DFT results

r2SCAN+rVV10 predicts that a 6-atom Rh cluster on the bare m-ZrO2(-111) surface (most stable structure located, not reacted with the substrate) (remark: this method missed its lab check; rests on an intact structure that is metastable against reacting with the surface) has an energy gain per atom on clustering of isolated adatoms (positive if clustering is favourable) of 1.20 eV and a detachment energy of one atom to an isolated adatom of 1.36 eV.

rev-vdW-DF2 predicts that an adsorbed Al 3-mer on clean rutile-type TiO2(110) (most stable structure located, not reacted with the substrate) (remark: the same calculation in r2SCAN+rVV10 missed its lab check; an atom lies within the surface; the lowest form lies wholly beneath the top layer; the intact adatom is only metastable; the program warned about an electronic state; depends on the slab's thickness) has an energy gain per atom on clustering of isolated adatoms (positive if clustering is favourable) of -0.37 eV and a detachment energy of one atom to an isolated adatom of -0.84 eV.

r2SCAN+rVV10 gives a 4-atom Rh cluster on the hydroxylated m-HfO2 (-111) surface, with terminal and bridging OH coverages of 2.3 and 2.3 nm⁻² (most stable structure located, not reacted with the substrate) (remark: this method missed its lab check; may include a change of the surface itself; rests on an intact structure that is metastable against reacting with the surface) an energy gain per atom on clustering of isolated adatoms (positive if clustering is favourable) of 0.65 eV and a detachment energy of one atom to an isolated adatom of 1.40 eV.

DFT-PBEsol gives Cu6/4H-SiC(0001):H (one H on each top-layer Si) (most stable structure located, not reacted with the substrate) (remark: the same calculation in r2SCAN+rVV10 missed its lab check; rests on an intact structure that is metastable against reacting with the surface) an energy gain per atom on clustering of isolated adatoms (positive if clustering is favourable) of 1.25 eV.

rev-vdW-DF2 predicts that Re_5 supported on single-layer h-BN (most stable structure located, not reacted with the substrate) (remark: the same calculation in r2SCAN+rVV10 missed its lab check) has an energy gain per atom on clustering of isolated adatoms (positive if clustering is favourable) of 3.94 eV, a detachment energy of one atom to an isolated adatom of 5.51 eV, an energy per atom above the bulk-metal reference of 3.95 eV, a per-atom atomisation energy of the adsorbed cluster into gas-phase atoms, leaving the clean slab of 4.13 eV and an energy cost of dividing into two surface-bound clusters with 3 and 2 atoms of 6.34 eV.

r2SCAN+rVV10 predicts that a 4-atom Au cluster on TiN(111) terminated by a complete F layer at the positions of the next N layer (most stable structure located, not reacted with the substrate) (remark: this method missed its lab check; the intact adatom is only metastable; a larger cell may hold a lower, longer shape; rests on an intact structure that is metastable against reacting with the surface; an idealized termination) has an energy gain per atom on clustering of isolated adatoms (positive if clustering is favourable) of 1.38 eV and a detachment energy of one atom to an isolated adatom of 2.16 eV.

r2SCAN+rVV10 gives a supported Ir_3 cluster on hydroxylated α-Al2O3(0001) at a bridging-OH density of 15.3 nm⁻² (most stable structure located, not reacted with the substrate) (remark: this method missed its lab check; the intact adatom is only metastable) an energy gain per atom on clustering of isolated adatoms (positive if clustering is favourable) of 2.22 eV and a detachment energy of one atom to an isolated adatom of 3.38 eV.

DFT-PBEsol predicts that Co_3 adsorbed on Si(100)-(2×1) with every dimer terminated as OH–Si–Si–H and all OH ends on the same side of the row (minimum-energy geometry found, adsorbate–surface reaction allowed) (remark: the same calculation in r2SCAN+rVV10 missed its lab check; an atom lies within the surface; may include a change of the surface itself; the lowest form lies wholly beneath the top layer; it reacts with the surface, and a lower structure may well be missing) has an energy gain per atom on clustering of isolated adatoms (positive if clustering is favourable) of -0.13 eV.

r2SCAN+rVV10 predicts that a 2-atom Bi cluster on bare β-Mo2N(001) (lowest form found, unreacted with the surface) (remark: this method missed its lab check; a much lower form may have been missed; the slab's magnetism may be an artefact) has an energy gain per atom on clustering of isolated adatoms (positive if clustering is favourable) of -0.70 eV, a detachment energy of one atom to an isolated adatom of -1.39 eV and a per-atom atomisation energy of the adsorbed cluster into gas-phase atoms, leaving the clean slab of 3.49 eV.

rev-vdW-DF2 predicts that a 3-atom Ni cluster on the β-Si3N4(10-10) surface with NH2 and NH groups at 4.5 and 4.5 per nm², respectively (most stable structure located, not reacted with the substrate) (remark: the same calculation in r2SCAN+rVV10 missed its lab check; may include a change of the surface itself; an atom lies within the surface) has an energy gain per atom on clustering of isolated adatoms (positive if clustering is favourable) of 0.84 eV and an energy per atom above the bulk-metal reference of 2.05 eV.

RPBE gives a cluster of 4 Mn atoms on the bare ZrN(100) surface (most stable structure located, not reacted with the substrate) (remark: the same calculation in r2SCAN+rVV10 missed its lab check) an energy gain per atom on clustering of isolated adatoms (positive if clustering is favourable) of 0.62 eV, a per-atom atomisation energy of the adsorbed cluster into gas-phase atoms, leaving the clean slab of 2.08 eV and an energy cost of dividing into two surface-bound clusters with 2 and 2 atoms of 1.14 eV.

DFT-PBEsol gives a 3-atom Re cluster on Pt(111) (lowest form found, unreacted with the surface) (remark: the same calculation in r2SCAN+rVV10 missed its lab check) an energy gain per atom on clustering of isolated adatoms (positive if clustering is favourable) of 0.99 eV, a detachment energy of one atom to an isolated adatom of 1.82 eV, an energy per atom above the bulk-metal reference of 2.00 eV and a per-atom atomisation energy of the adsorbed cluster into gas-phase atoms, leaving the clean slab of 6.78 eV.

RPBE predicts that a 4-atom Co cluster on bare cubic TaN(100), distorted (lowest form found, unreacted with the surface) (remark: the same calculation in r2SCAN+rVV10 missed its lab check; the intact adatom is only metastable; a soft, vacancy-free slab, unlike the real crystal; the flat form isn't level) has an energy gain per atom on clustering of isolated adatoms (positive if clustering is favourable) of 0.60 eV and a detachment energy of one atom to an isolated adatom of 0.96 eV.

DFT-PBEsol gives Sb2 cluster on Cu(100) (most stable structure located, not reacted with the substrate) (remark: the same calculation in r2SCAN+rVV10 missed its lab check) an energy gain per atom on clustering of isolated adatoms (positive if clustering is favourable) of 0.09 eV, a detachment energy of one atom to an isolated adatom of 0.18 eV and a per-atom atomisation energy of the adsorbed cluster into gas-phase atoms, leaving the clean slab of 4.11 eV.

DFT-PBEsol predicts that a 5-atom Co cluster on monolayer MoTe2 (lowest form found, unreacted with the surface) (remark: the same calculation in r2SCAN+rVV10 missed its lab check; an atom lies within the surface; includes the cost of raising sunken adatoms to the surface; rests on an intact structure that is metastable against reacting with the surface) has an energy gain per atom on clustering of isolated adatoms (positive if clustering is favourable) of -0.66 eV.

r2SCAN+rVV10 gives a 6-atom Sn cluster on bare CoSi2(111), ending in a Si-Co-Si trilayer (most stable structure located, not reacted with the substrate) (remark: this method missed its lab check; a larger cell may hold a lower, longer shape) an energy gain per atom on clustering of isolated adatoms (positive if clustering is favourable) of -0.52 eV, a detachment energy of one atom to an isolated adatom of -0.64 eV, a per-atom atomisation energy of the adsorbed cluster into gas-phase atoms, leaving the clean slab of 4.10 eV, an energy cost of dividing into two surface-bound clusters with 4 and 2 atoms of 0.28 eV and an energy cost of dividing into two surface-bound clusters with 3 and 3 atoms of 0.07 eV.

r2SCAN+rVV10 predicts that a cluster of 5 Sb atoms on the bare TaC(100) surface (most stable structure located, not reacted with the substrate) (remark: this method missed its lab check) has an energy gain per atom on clustering of isolated adatoms (positive if clustering is favourable) of -0.27 eV, a detachment energy of one atom to an isolated adatom of -0.21 eV, a per-atom atomisation energy of the adsorbed cluster into gas-phase atoms, leaving the clean slab of 3.10 eV and an energy cost of dividing into two surface-bound clusters with 3 and 2 atoms of 0.62 eV.

rev-vdW-DF2 predicts that a 4-atom Re cluster on α-cristobalite SiO2(101) with 4.9 single silanols per nm² (lowest form found, unreacted with the surface) (remark: the same calculation in r2SCAN+rVV10 missed its lab check; may include a change of the surface itself; rests on an intact structure that is metastable against reacting with the surface; the flat form isn't level) has an energy gain per atom on clustering of isolated adatoms (positive if clustering is favourable) of 3.64 eV, a detachment energy of one atom to an isolated adatom of 5.61 eV, an energy per atom above the bulk-metal reference of 4.18 eV, a per-atom atomisation energy of the adsorbed cluster into gas-phase atoms, leaving the clean slab of 3.90 eV and an energy cost of dividing into two surface-bound clusters with 2 and 2 atoms of 5.18 eV.

DFT-PBEsol predicts that a 4-atom Fe cluster on monolayer MoSe2 (lowest form found, unreacted with the surface) (remark: the same calculation in r2SCAN+rVV10 missed its lab check; rests on an intact structure that is metastable against reacting with the surface) has an energy gain per atom on clustering of isolated adatoms (positive if clustering is favourable) of 0.93 eV, a detachment energy of one atom to an isolated adatom of 1.95 eV, an energy per atom above the bulk-metal reference of 2.32 eV, a per-atom atomisation energy of the adsorbed cluster into gas-phase atoms, leaving the clean slab of 3.33 eV and an energy cost of dividing into two surface-bound clusters with 2 and 2 atoms of 3.18 eV.

DFT-PBEsol gives Zn6 cluster on Ta(110) (most stable structure located, not reacted with the substrate) (remark: the same calculation in r2SCAN+rVV10 missed its lab check; a much lower form may have been missed) an energy gain per atom on clustering of isolated adatoms (positive if clustering is favourable) of 0.13 eV, a detachment energy of one atom to an isolated adatom of 0.20 eV, an energy per atom above the bulk-metal reference of -0.34 eV, a per-atom atomisation energy of the adsorbed cluster into gas-phase atoms, leaving the clean slab of 1.93 eV, an energy cost of dividing into two surface-bound clusters with 4 and 2 atoms of 0.28 eV and an energy cost of dividing into two surface-bound clusters with 3 and 3 atoms of 0.27 eV.

RPBE gives a 3-atom Bi cluster supported on H-covered Ru(0001) (one full layer of H, all in fcc hollows) (most stable structure located, not reacted with the substrate) (remark: the same calculation in r2SCAN+rVV10 missed its lab check; includes the adatoms' reaction with the surface's H) an energy gain per atom on clustering of isolated adatoms (positive if clustering is favourable) of -0.11 eV and a detachment energy of one atom to an isolated adatom of -0.20 eV.

r2SCAN+rVV10 predicts that the Pt_5 cluster on a 1T-PtSe2 monolayer (most stable structure located, not reacted with the substrate) (remark: this method missed its lab check; rests on an intact structure that is metastable against reacting with the surface) has an energy gain per atom on clustering of isolated adatoms (positive if clustering is favourable) of 1.08 eV, a detachment energy of one atom to an isolated adatom of 1.52 eV, an energy per atom above the bulk-metal reference of 1.91 eV, a per-atom atomisation energy of the adsorbed cluster into gas-phase atoms, leaving the clean slab of 4.20 eV and an energy cost of dividing into two surface-bound clusters with 3 and 2 atoms of 2.66 eV.

rev-vdW-DF2 gives a cluster of 2 Fe atoms on the bare AlN(10-10) surface (most stable structure located, not reacted with the substrate) (remark: the same calculation in r2SCAN+rVV10 missed its lab check) an energy gain per atom on clustering of isolated adatoms (positive if clustering is favourable) of 0.76 eV, a detachment energy of one atom to an isolated adatom of 1.52 eV, an energy per atom above the bulk-metal reference of 1.73 eV and a per-atom atomisation energy of the adsorbed cluster into gas-phase atoms, leaving the clean slab of 3.30 eV.

r2SCAN+rVV10 gives Re_4 cluster on the clean W-terminated WC(0001) surface (most stable structure located, not reacted with the substrate) (remark: this method missed its lab check) an energy gain per atom on clustering of isolated adatoms (positive if clustering is favourable) of 0.40 eV, a detachment energy of one atom to an isolated adatom of 0.95 eV, an energy per atom above the bulk-metal reference of 1.29 eV, a per-atom atomisation energy of the adsorbed cluster into gas-phase atoms, leaving the clean slab of 6.67 eV and an energy cost of dividing into two surface-bound clusters with 2 and 2 atoms of 1.69 eV.

r2SCAN+rVV10 gives a 2-atom Re cluster on W(110), with half a layer of O in threefold hollows (2×1) (lowest form found, including any reaction with the surface) (remark: this method missed its lab check; it reacts with the surface, and a lower structure may well be missing) an energy gain per atom on clustering of isolated adatoms (positive if clustering is favourable) of 1.14 eV, an energy per atom above the bulk-metal reference of 2.07 eV and a per-atom atomisation energy of the adsorbed cluster into gas-phase atoms, leaving the clean slab of 5.89 eV.

r2SCAN+rVV10 predicts that Ti3 cluster on Ag(111) (most stable structure located, not reacted with the substrate) (remark: this method missed its lab check) has an energy gain per atom on clustering of isolated adatoms (positive if clustering is favourable) of 0.74 eV, a detachment energy of one atom to an isolated adatom of 1.54 eV, an energy per atom above the bulk-metal reference of 1.59 eV and a per-atom atomisation energy of the adsorbed cluster into gas-phase atoms, leaving the clean slab of 3.29 eV.

r2SCAN+rVV10 gives the Mg_3 cluster on Mo(110) with a 1/2 ML (2×1) O overlayer in threefold hollows (minimum-energy geometry found, adsorbate–surface reaction allowed) (remark: this method missed its lab check; it reacts with the surface, and a lower structure may well be missing) an energy gain per atom on clustering of isolated adatoms (positive if clustering is favourable) of 0.33 eV, an energy per atom above the bulk-metal reference of -0.72 eV and a per-atom atomisation energy of the adsorbed cluster into gas-phase atoms, leaving the clean slab of 2.54 eV.

DFT-PBEsol predicts that Re_6 cluster on monolayer WS2 (most stable structure located, not reacted with the substrate) (remark: the same calculation in r2SCAN+rVV10 missed its lab check; the intact adatom is only metastable) has an energy gain per atom on clustering of isolated adatoms (positive if clustering is favourable) of 3.53 eV and a detachment energy of one atom to an isolated adatom of 4.66 eV.

HSE06+D3(BJ)//r2SCAN+rVV10 predicts that a 4-atom Bi cluster on monolayer 1T-SnS2 (lowest form found, unreacted with the surface) (remark: the same calculation in r2SCAN+rVV10 missed its lab check; the intact adatom is only metastable) has an energy gain per atom on clustering of isolated adatoms (positive if clustering is favourable) of 1.57 eV.

r2SCAN+rVV10 gives a cluster of 2 Ta atoms on the bare RuAl(110) surface (most stable structure located, not reacted with the substrate) (remark: this method missed its lab check; the program warned about an electronic state; the slab's magnetism may be an artefact) an energy gain per atom on clustering of isolated adatoms (positive if clustering is favourable) of -0.27 eV, a detachment energy of one atom to an isolated adatom of -0.53 eV, an energy per atom above the bulk-metal reference of 1.03 eV and a per-atom atomisation energy of the adsorbed cluster into gas-phase atoms, leaving the clean slab of 7.28 eV.

rev-vdW-DF2 gives a 6-atom Nb cluster on bare wurtzite ZnO(10-10) (lowest form found, unreacted with the surface) (remark: the same calculation in r2SCAN+rVV10 missed its lab check; a larger cell may hold a lower, longer shape; rests on an intact structure that is metastable against reacting with the surface) an energy gain per atom on clustering of isolated adatoms (positive if clustering is favourable) of 1.71 eV, a detachment energy of one atom to an isolated adatom of 2.49 eV, an energy per atom above the bulk-metal reference of 1.62 eV and an energy cost of dividing into two surface-bound clusters with 3 and 3 atoms of 1.78 eV.

RPBE predicts that a cluster of 6 Rh atoms on the bare IrO2(110) surface (most stable structure located, not reacted with the substrate) (remark: the same calculation in r2SCAN+rVV10 missed its lab check; the program warned about an electronic state; the thin slab distorts) has an energy gain per atom on clustering of isolated adatoms (positive if clustering is favourable) of 0.79 eV, a detachment energy of one atom to an isolated adatom of 0.44 eV, an energy per atom above the bulk-metal reference of 1.03 eV, a per-atom atomisation energy of the adsorbed cluster into gas-phase atoms, leaving the clean slab of 3.95 eV, an energy cost of dividing into two surface-bound clusters with 4 and 2 atoms of 0.80 eV and an energy cost of dividing into two surface-bound clusters with 3 and 3 atoms of 2.00 eV.